Cu2NiMn3O8 (R-3m, #166), (01-12) facet, terminated by 2 O over NiMn, from the bulk band edges by HSE06 -> conduction band minimum below the vacuum level 4.42 eV